Calculated properties

1. C$_{8}$H$_{10}$P$_{2}$ [No. 14]: r2SCAN+D3(BJ)-ATM (remark: doubtful) hole conductivity effective mass (directional harmonic mean) 3.551 m₀
2. Pb2Sn6Se7S [Cm], -2% biaxial strain in the (010) plane: r2SCAN+rVV10 hole conductivity effective mass (directional harmonic mean) 0.146 m₀, strain energy per atom 4.278 meV/atom, average in-plane stress (tensile positive) -1.277 GPa
3. antipolar orthorhombic hafnium oxide, shear strain of +4.5% between the [001] and [010] directions: r2SCAN hole conductivity effective mass (directional harmonic mean) 2.160 m₀, strain energy per atom 9.832 meV/atom, stress in shear 6.383 GPa
4. Ag$_{3}$SO$_{4}$F [No. 215], -2.4% biaxial strain parallel to (001): HLE17 hole conductivity effective mass (directional harmonic mean) 1.534 m₀